Calculated properties

LiPt (space group P-6m2), (0001) surface | GGA-PBE | work function φ: 2.6 eV
Cs2H4Zn (space group P-3m1) | r²SCAN+rVV10 | formation energy per atom: -0.3 eV per atom
BeHf (space group Cmcm) | r²SCAN | formation energy per atom: -0.1 eV per atom
MgVO3 (space group Cmcm) | r²SCAN+U | D_calc: 2.95 g/cc | decomposition energy ΔEd (compound minus competing phases): -1 meV per atom
thorium nitride fluoride (space group P4/nmm), (102) face | r²SCAN+D4 | surface energy σ: 0.8 J/m²
ScRh4Tl4 (space group R-3m) | r²SCAN | net magnetization: 0.0 μB per atom
Hg3O6Te (space group Ia-3) | r²SCAN | formation energy per atom: -0.7 eV per atom
Au5CdPt (space group Cm) | r²SCAN | net magnetization: 0.0 μB per atom